Simulation summary

Calculations on a neutral Te interstitial in GeSb2Te4 (space group R-3m) (28-atom cell) with r2SCAN yield a density of states within about 0.4 eV of the Fermi level of 0.436 states/eV per atom.
Calculations on neutral interstitial F in LiMnF<sub>3</sub> (space group P6<sub>3</sub>22, no. 182) (30-atom simulation cell) with PBE+U (remark: not the ground state) yield a net spin moment of the cell of 29 μB and a largest spin moment on one atom of 4.733 μB.
With MACE-MPA-0 (machine-learned potential), we obtain for the (100) surface of tetragonal NdRh2Si2 (space group I4/mmm) (film thickness 4.1 Å) a surface energy of 1.54 J/m2.
With PBE, we obtain for a 2D form of gallium(II) telluride (GaTe) an ionization potential of 5.27 eV.
Calculations on substitutional Sn on the Sb site in ordered AlAs<sub>0.5</sub>Sb<sub>0.5</sub> (space group R3m, no. 160) (1 out of 7) with PBE yield a lattice constant a of 4.210 Å, a lattice constant c of 20.96 Å, a mean distance from the doped site to its 4 nearest neighbours of 2.633 Å and a change in volume per atom of -0.035 %.
Calculations on substitutional As on the S site (site 2 of 5) in ordered HgS<sub>0.625</sub>Se<sub>0.375</sub> (space group P3m1, no. 156) (dopant: As, 6.67%) with PBEsol yield a lattice constant a of 4.226 Å, a lattice constant c of 27.74 Å, a mean distance from the doped site to its 4 nearest neighbours of 2.544 Å and a change in volume per atom of 0.326 %.
With r2SCAN, we obtain for a neutral Al monovacancy (site 1 of 2) in Sc<sub>3</sub>InAl<sub>2</sub>Sb<sub>6</sub> (space group P4mm, no. 99) (48-atom simulation cell) a density of states within about 0.4 eV of the Fermi level of 0.394 states/eV per atom.
Calculations on substitutional Pb on the In site (next to 1 In, 1 S and 2 Se) in a sheet of ordered In<sub>0.75</sub>Ga<sub>0.25</sub>Se<sub>0.75</sub>S<sub>0.25</sub> (dopant: Pb, 8.33%) with rev-vdW-DF2 yield a work function of 5.04 eV.
Calculations on MgNiF<sub>4</sub> (space group Cmmm, no. 65) with PBEsol (remark: doubtful) yield a hole mass (harmonic mean over directions) of 8.117 m_e.
With GLLB-SC, we obtain for ordered GaTe<sub>0.125</sub>S<sub>0.125</sub>Se<sub>0.75</sub> (space group Cm, no. 8) a hole mass (harmonic mean over directions) of 0.340 m_e.
When Mo (bcc, Im-3m) is measured, the mean surface energy is 2.2 J/m². With PBE, we obtain for the (110) face of molybdenum (Mo) (4.5 Å slab) a surface energy of 2.69 J/m2.
With PBEsol, we obtain for TiMoCo (space group Ima2, no. 46) a volume of 13.7 Å³/atom.
With rVV10, we obtain for a 2D form of TiVTe<sub>4</sub> (space group P2/m, no. 10) (2 monolayers) a cleavage energy of 0.49 J/m2.
With PBEsol0, we obtain for the (001) face of anhydrite (calcium sulphate) (space group Cmcm, no. 63) (10.5 Å slab) an electron affinity of 0.81 eV.
Calculations on substitutional Br on the O site (site 6 of 6) in ordered Mg<sub>0.5</sub>Zn<sub>0.5</sub>O (space group P3m1, no. 156) (1 out of 18) with PBE (remark: doubtful: it includes the strain energy of another functional's geometry) yield a substitution energy of 2.98 eV.
Calculations on a 2D form of ordered InTe<sub>0.5</sub>Se<sub>0.5</sub> (space group P3m1, no. 156) (3 monolayers) with SCAN (remark: doubtful) yield an ionization potential of 5.58 eV.